When Sc4Cu3Ga16 in P4/mmm is calculated with r²SCAN, the electronic DOS at the Fermi energy is 0.37 per eV per atom.
We ran r²SCAN+rVV10 on AuGaBi3 in Ima2 and found that its electronic DOS at the Fermi energy is 0.29 per eV per atom.
When AuSnSe2 (gold tin selenide) in R-3m is calculated with r²SCAN+rVV10, the electronic DOS at the Fermi energy is 0.45 per eV per atom.
We ran r²SCAN on the Ba-Cu-Ga compound BaCu5Ga2 in Immm and found that its electronic DOS at the Fermi energy is 0.45 per eV per atom.
We ran r²SCAN on the Ca-Eu-Rh-In compound CaEuRh2In4 in Amm2 and found that its electronic DOS at the Fermi energy is 0.60 per eV per atom.
When LaFe2Co2B (lanthanum iron cobalt boride) in Cmm2 is calculated with r²SCAN, the electronic DOS at the Fermi energy is 0.46 per eV per atom.
We ran r²SCAN on the Mg-Ga-Sn compound Mg6Ga12Sn in R-3 and found that its electronic DOS at the Fermi energy is 0.37 per eV per atom.
When the Ta-Mo compound Ta4Mo3 in C2/m is calculated with r²SCAN, the electronic DOS at the Fermi energy is 0.64 per eV per atom.
We ran r²SCAN on the La-Pd-Zn-In compound La3Pd2ZnIn3 in P-62m and found that its electronic DOS at the Fermi energy is 0.45 per eV per atom.
When the Sc-Ni-Au-Zn compound Sc4NiAu2Zn in R-3m is calculated with r²SCAN, the electronic DOS at the Fermi energy is 0.58 per eV per atom.
When the Sc-In-Ga compound Sc3In2Ga in P4/mmm is calculated with r²SCAN, the electronic DOS at the Fermi energy is 0.56 per eV per atom.
When the Nb-V-Mo compound NbV6Mo5 in Cmmm is calculated with r²SCAN, the electronic DOS at the Fermi energy is 0.87 per eV per atom.
We ran r²SCAN on Y6Cu2C in P21/c and found that its electronic DOS at the Fermi energy is 1.05 per eV per atom.
We ran r²SCAN+rVV10 on Tb4Sb3 (terbium antimonide) in I-43d and found that its electronic DOS at the Fermi energy is 0.92 per eV per atom.
We ran r²SCAN on the Ti-V-Al compound TiVAl in P63/mmc and found that its electronic DOS at the Fermi energy is 0.39 per eV per atom.
We ran r²SCAN on Ag7SeF5 in Cmcm and found that its electronic DOS at the Fermi energy is 0.015 per eV per atom.
When Rh2TaSi (rhodium tantalum silicide) in I4/mmm is calculated with r²SCAN, the electronic DOS at the Fermi energy is 0.57 per eV per atom.
We ran r²SCAN on the Sr-Mg-Cd compound SrMg2Cd4 in I4/mmm and found that its electronic DOS at the Fermi energy is 0.27 per eV per atom.
We ran r²SCAN on Cu2AsTeSe2 in Cmc21 and found that its electronic DOS at the Fermi energy is 0.55 per eV per atom.
When the Mg-Mn-Al compound Mg14MnAl in Amm2 is calculated with r²SCAN, the electronic DOS at the Fermi energy is 0.40 per eV per atom.
We ran r²SCAN on the Rh-Ga-Al compound RhGaAl in I4mm and found that its electronic DOS at the Fermi energy is 0.28 per eV per atom.
When FeCo2GaN (iron cobalt gallium nitride) in P4/mmm is calculated with r²SCAN, the electronic DOS at the Fermi energy is 0.38 per eV per atom.
When MgNiRhO4 in Imma is calculated with r²SCAN+U, the electronic DOS at the Fermi energy is 0.42 per eV per atom.
We ran r²SCAN on BaPdCuSb2 (barium palladium copper antimonide) in P4/nmm and found that its electronic DOS at the Fermi energy is 0.38 per eV per atom.
When Ti3SbN in C2/m is calculated with r²SCAN, the electronic DOS at the Fermi energy is 0.56 per eV per atom.
When AgAuTe2 (silver gold telluride) in P4/mmm is calculated with r²SCAN, the electronic DOS at the Fermi energy is 0.49 per eV per atom.
When the Er-Au-Sn compound Er2Au2Sn in P42/mnm is calculated with r²SCAN, the electronic DOS at the Fermi energy is 0.29 per eV per atom.
When the Ca-Ir-Ga compound CaIrGa4 in Pmma is calculated with r²SCAN, the electronic DOS at the Fermi energy is 0.21 per eV per atom.
When BaAu2Si2 in I4/mmm is calculated with r²SCAN, the electronic DOS at the Fermi energy is 0.36 per eV per atom.
We ran r²SCAN on La3AuZn2 in P4/mmm and found that its electronic DOS at the Fermi energy is 0.80 per eV per atom.
When the Rh-Cu-Zn compound Rh4CuZn3 in I4/mmm is calculated with r²SCAN, the electronic DOS at the Fermi energy is 0.95 per eV per atom.
We ran r²SCAN+rVV10 on SrLa6Te8 in Fm-3m and found that its electronic DOS at the Fermi energy is 0.35 per eV per atom.